Simulation summary

r²SCAN run on quartz (SiO2) (P3221), (Hf(Si) + Cu(i)) complex, lowest-energy configuration for each charge state (remark: not checked against measurements) finished: lowest principal value of the elastic dipole tensor for q = +1, E_F = E_VBM (positive = expansive) = 1.9 eV, elastic dipole P_mid (intermediate eigenvalue, positive for outward expansion of the crystal), charge +1, E_F = VBM = 5.4 eV, largest principal value of the elastic dipole tensor in charge state +1 with the Fermi level at the VBM (positive for lattice expansion) = 11.7 eV
DD-r²SCAN run on alpha-Al2O3 (R-3c), Ca on Al's site next to a vacancy of O, in its lowest form at each charge (remark: not checked against measurements) finished: lowest principal value of the elastic dipole tensor for q = +1, E_F = E_VBM (positive = expansive) = 10.4 eV, elastic dipole P_mid (intermediate eigenvalue, positive for outward expansion of the crystal), charge +1, E_F = VBM = 16.0 eV, largest principal value of the elastic dipole tensor in charge state +1 with the Fermi level at the VBM (positive for lattice expansion) = 21.5 eV
HSE06 run on HfSiO4 (I41/amd), La on Hf's site next to P on Si's site, in its lowest form at each charge (remark: not checked against measurements) finished: algebraically smallest eigenvalue of P_ij, the elastic dipole tensor, in the 0 charge state (positive if the crystal expands) = 19.2 eV, median of the three elastic dipole tensor eigenvalues for the defect with charge 0 (positive when the crystal tends to expand) = 23.8 eV, highest principal component of the elastic dipole tensor, P_max (charge state 0, positive for expansion of the host) = 24.2 eV
DD-r²SCAN run on hafnium zirconium oxide (HfZrO4) (Pc), (N(O) + Sc(Hf)) complex, chemically ordered alloy, most stable configuration at every charge state (remark: not checked against measurements) finished: algebraically smallest eigenvalue of P_ij, the elastic dipole tensor, in the 0 charge state (positive if the crystal expands) = -1.8 eV, median of the three elastic dipole tensor eigenvalues for the defect with charge 0 (positive when the crystal tends to expand) = 9.6 eV, highest principal component of the elastic dipole tensor, P_max (charge state 0, positive for expansion of the host) = 11.1 eV
r²SCAN run on 4H-SiC (P63mc), complex formed by substitutional vanadium on the Si site and a Si vacancy defect, lowest-energy configuration for each charge state (remark: the spin is unsure; not checked against measurements) finished: lowest principal value of the elastic dipole tensor for q = -2, E_F = E_VBM (positive = expansive) = 4.5 eV, elastic dipole P_mid (intermediate eigenvalue, positive for outward expansion of the crystal), charge -2, E_F = VBM = 5.9 eV, largest principal value of the elastic dipole tensor in charge state -2 with the Fermi level at the VBM (positive for lattice expansion) = 9.3 eV
DD-r²SCAN run on wurtzite AlN, (Zn(Al) + Zn(Al)) complex, lowest-energy configuration for each charge state (remark: not checked against measurements) finished: algebraically smallest eigenvalue of P_ij, the elastic dipole tensor, in the 0 charge state (positive if the crystal expands) = 5.9 eV, median of the three elastic dipole tensor eigenvalues for the defect with charge 0 (positive when the crystal tends to expand) = 14.9 eV, highest principal component of the elastic dipole tensor, P_max (charge state 0, positive for expansion of the host) = 15.7 eV
DD-r²SCAN run on ferroelectric orthorhombic HfO2, (Sc(Hf) + H(i)) complex, lowest-energy configuration for each charge state (remark: not checked against measurements) finished: lowest principal value of the elastic dipole tensor for q = -2, E_F = E_VBM (positive = expansive) = -0.8 eV, elastic dipole P_mid (intermediate eigenvalue, positive for outward expansion of the crystal), charge -2, E_F = VBM = 8.5 eV, largest principal value of the elastic dipole tensor in charge state -2 with the Fermi level at the VBM (positive for lattice expansion) = 13.5 eV
HSE06 run on rhombohedral perovskite AlLaO3, (Mg(Al) + Vac(O)) complex, lowest-energy configuration for each charge state (remark: rough, as the host's stress is far from linear; the supercell may bias an open shell's anisotropy; not checked against measurements) finished: algebraically smallest eigenvalue of P_ij, the elastic dipole tensor, in the 0 charge state (positive if the crystal expands) = 2.8 eV, median of the three elastic dipole tensor eigenvalues for the defect with charge 0 (positive when the crystal tends to expand) = 7.3 eV, highest principal component of the elastic dipole tensor, P_max (charge state 0, positive for expansion of the host) = 7.6 eV
DD-r²SCAN run on wurtzite GaN (P63mc), (Sc(Ga) + Vac(N)) complex, lowest-energy configuration for each charge state (remark: not checked against measurements) finished: algebraically smallest eigenvalue of P_ij, the elastic dipole tensor, in the 0 charge state (positive if the crystal expands) = -1.7 eV, median of the three elastic dipole tensor eigenvalues for the defect with charge 0 (positive when the crystal tends to expand) = 2.6 eV, highest principal component of the elastic dipole tensor, P_max (charge state 0, positive for expansion of the host) = 8.4 eV
HSE06 run on periclase (MgO), (Al(Mg) + F(O)) complex, lowest-energy configuration for each charge state (remark: not checked against measurements) finished: algebraically smallest eigenvalue of P_ij, the elastic dipole tensor, in the 0 charge state (positive if the crystal expands) = 7.2 eV, median of the three elastic dipole tensor eigenvalues for the defect with charge 0 (positive when the crystal tends to expand) = 7.4 eV, highest principal component of the elastic dipole tensor, P_max (charge state 0, positive for expansion of the host) = 17.3 eV
DD-r²SCAN run on diamond cubic Si (Fd-3m), (Au(Si) + Se(Si)) complex, lowest-energy configuration for each charge state (remark: the spin is unsure) finished: lowest principal value of the elastic dipole tensor for q = +1, E_F = E_VBM (positive = expansive) = 3.0 eV, elastic dipole P_mid (intermediate eigenvalue, positive for outward expansion of the crystal), charge +1, E_F = VBM = 3.0 eV, largest principal value of the elastic dipole tensor in charge state +1 with the Fermi level at the VBM (positive for lattice expansion) = 10.5 eV
DD-r²SCAN run on wurtzite BeO (P63mc), (Vac(Be) + Vac(Be)) complex, lowest-energy configuration for each charge state (remark: not checked against measurements) finished: algebraically smallest eigenvalue of P_ij, the elastic dipole tensor, in the 0 charge state (positive if the crystal expands) = 1.3 eV, median of the three elastic dipole tensor eigenvalues for the defect with charge 0 (positive when the crystal tends to expand) = 8.0 eV, highest principal component of the elastic dipole tensor, P_max (charge state 0, positive for expansion of the host) = 12.5 eV
DD-r²SCAN run on bixbyite In2O3, (C(O) + Sn(In)) complex, lowest-energy configuration for each charge state (remark: the supercell may bias an open shell's anisotropy; not checked against measurements) finished: algebraically smallest eigenvalue of P_ij, the elastic dipole tensor, in the 0 charge state (positive if the crystal expands) = 2.5 eV, median of the three elastic dipole tensor eigenvalues for the defect with charge 0 (positive when the crystal tends to expand) = 3.0 eV, highest principal component of the elastic dipole tensor, P_max (charge state 0, positive for expansion of the host) = 6.0 eV